a-C:H (36 at.% H, C<sub>96</sub>H<sub>54</sub>), reaction C=C + H2O → C(OH)-CH of one molecule with one C=C bond, at one 1.35 Å bond picked for a low transition state, with the attacked C bonded to 3 C, and the double bond's other C to 3 C at angles of 109° and 115° to the bond, before the molecule comes by r2SCAN+rVV10 (remark: the glass is a bond-switching model) => partial charge of the attacked carbon from Bader analysis 0.01 e, Bader charge of the double bond's other C -0.12 e